DFT results

isolated neutral Au–Pb atom pair, lowest electronic state found by scalar-relativistic r2SCAN -> highest occupied molecular orbital (HOMO) energy at r = 1 Å -6.11 eV, highest occupied molecular orbital (HOMO) energy at r = 1.1 Å -5.78 eV, highest occupied molecular orbital (HOMO) energy at r = 1.2 Å -5.01 eV, highest occupied molecular orbital (HOMO) energy at r = 1.3 Å -4.80 eV, highest occupied molecular orbital (HOMO) energy at r = 1.4 Å -5.14 eV, highest occupied molecular orbital (HOMO) energy at r = 1.5 Å -4.84 eV